{"formula": "rutile germanium dioxide", "sg": "P42/mnm", "case": "Pd-for-Ge substitution, charge -1, spin 1/2, about C2h symmetry, nucleus: Pd with 6 O at 1.97 to 2.08 Å, part of the defect and with the most spin", "xc": "HSE06", "site spin magnetisation (Voronoi-cell integration) [electrons]": 0.664, "PAW-sphere p spin population of the atom [electrons]": -0.003, "d-projected spin magnetization within the atom's PAW sphere [electrons]": 0.670}
{"formula": "Ti-doped polar orthorhombic Hf0.5Zr0.5O2 (Pca2₁) with Ti on 12.5% of cation sites", "case": "Hf14Zr14Ti4O64 SQS supercell, one configuration, matched to the polar phase's (001) plane at 0% biaxial strain, own lowest-energy orientation", "xc": "PBEsol", "remark": "not checked against measurements", "energy relative to the polar orthorhombic Pca2_1 film [meV per formula unit]": 0.0}
{"formula": "GaAl7N8", "sg": "Cm", "case": "Ca on Al's site, an ordered alloy, on the 2a site with 4 N neighbours at a mean 1.90 Å", "xc": "HSE06", "remark": "a lower state may be missing; the host's gap may be too narrow; not checked against measurements", "(0/+) CTL above the VBM [eV]": 0.40, "donor ionization energy (0/+) [eV]": 4.83, "acceptor ionization energy (-/0) [eV]": 0.95, "(-/0) CTL below the CBM [eV]": 4.28}
{"formula": "the gas-phase protolysis Al(CH3)2Cl + PH3 → Al(CH3)(PH2)Cl + CH4", "xc": "ωB97X-D3(BJ)", "length of the newly formed Al–P bond in the first product [Å]": 2.30, "Mayer bond order (MBO) of the newly formed Al–P bond in the first product": 1.10, "net atomic charge of Al in the first product by Hirshfeld partitioning [e]": 0.50, "newly formed H–C bond distance in product 2 [Å]": 1.10, "Mayer bond order (MBO) of the newly formed H–C bond in the second product": 1.00}
{"formula": "cubic SrTiO3 (Pm-3m) with a 4.17% H fraction on the O sublattice (2.1×10²¹ cm⁻³)", "case": "periodic charge-neutral doping, pristine r2SCAN lattice constants, SOC not included", "xc": "LAK on r2SCAN geometries", "remark": "the same calculation in HSE06 missed its lab check", "calculated carrier-induced bandgap shift at matched electron density (undoped host, uniform neutralising background) [eV]": 0.181, "conductivity effective mass of the undoped host with an equal electron concentration in jellium [m₀]": 0.824, "unscreened plasma frequency of the undoped host with the same number of electrons in a jellium background [eV]": 1.87}
{"formula": "amorphous oxide with a metal composition of In:Ga:Zn = 10:1:1", "case": "O atom (bonded to 3 In and 1 Zn; 3.02 Å from the defect) at an O vacancy holding one H (charge +1; as H on metal; the missing O was bonded to 3 In and 1 Zn; nearest metals In at 2.2 Å, In at 2.3 Å, Zn at 2.7 Å, In at 2.7 Å and Zn at 3.6 Å)", "xc": "r²SCAN", "remark": "such values missed their lab check; a learned potential made the glass", "oxygen-17 quadrupolar coupling C_Q [MHz]": -2.99, "EFG tensor asymmetry": 0.86}
{"formula": "α-cristobalite SiO2(101) slab bearing 4.9 single silanols (≡Si-OH) per square nanometer of surface", "case": "band of the bend of OH bonded to Si (mixed with the Si-O stretch of OH bonded to Si; one mode per cell) at the reacting site before the step O-HfBr3* + H2S → O-HfBr2(SH)* + HBr (earlier: HfBr4 binds at O-H and loses Br as HBr), 1.6 nm² supercell", "xc": "rev-vdW-DF2", "remark": "such values missed their lab check in r2SCAN+rVV10", "harmonic vibrational wavenumber ν̃ [1/cm]": 885}
{"formula": "Ni(CH2CHCH2)2* ⟶ Ni(CH2CHCH2)* + CH2CHCH2* on Ni/Si-terminated NiSi(111) with an H areal density of 2.6 atoms per nm²", "case": "1.16 nm² surface supercell", "xc": "harmonic transition-state theory on r2SCAN+rVV10//rev-vdW-DF2", "remark": "the same calculation in rev-vdW-DF2 missed its lab check on clean surfaces' barriers; the layer rearranges into a higher form than its reference, and a lower one may exist; may be too fast, as any rise to the separated fragments isn't counted", "log₁₀ of the forward rate constant kf (s⁻¹) at 200 °C": 8.0, "log₁₀ of the forward rate constant kf (s⁻¹) at 300 °C": 8.8, "log₁₀ of the forward rate constant kf (s⁻¹) at 400 °C": 9.3, "log10 of the reactive sticking probability at 300 °C, assuming no blocking by the layer": 0.0}